crystal, symmetry, theory, reflectance (λ = 450 nm) [%], reflectance (λ = 550 nm) [%], reflectance (λ = 633 nm) [%], reflectance (λ = 650 nm) [%]
ScPdAu₄, "C2/m, no. 12", r²SCAN, 52, 51, 52, 53